DFT results

Q: What does PBEsol ΔSCF on r2SCAN+rVV10 geometries give for a surface O atom (bonded to H and 2 Hf; donating an H bond to S; 0.4 Å below the adsorbate-free surface's top heavy atom) beside reacted H2S (split into SH (on Hf) and H (on O)) on pristine am-HfO<sub>2</sub> surface (adsorption density 0.84 nm⁻²) (remark: its lab check passed, but had no case like this; one small patch, and a learned potential made the glass; other products may be lower)?
A: The O 1s binding energy (referenced to the vacuum level of the adsorbate-free surface, calibrated to one measured line) is 536.99 eV and the XPS chemical shift of O 1s from the substrate component is 1.22 eV.

Q: What does r2SCAN ΔSCF on r2SCAN+rVV10 geometries give for a surface O atom (bonded to Si, and to Si of the adsorbate; 0.1 Å above the adsorbate-free surface's top heavy atom) beside the adsorbed product of the step O-SiH(NMe2)2* + H2O2 → O-Si(NMe2)2(OH)* + H2O (earlier: SiH(NMe2)3 binds at O-H and loses NMe2 as HNMe2) on silanol-terminated SiO<sub>2</sub> (α-cristobalite, (101) face) with 4.9 single ≡Si–OH sites per nm² (adsorption density 0.61 nm⁻²) (remark: its lab check passed, but had no case like this; the product may have lower forms)?
A: The O 1s binding energy (referenced to the vacuum level of the adsorbate-free surface, calibrated to one measured line) is 537.87 eV, the XPS chemical shift of O 1s from the substrate component is -0.10 eV, the O 1s core-level shift excluding final-state screening, relative to the same line of the substrate is -0.10 eV and the relaxation contribution to the O 1s chemical shift with respect to the substrate peak is 0.00 eV.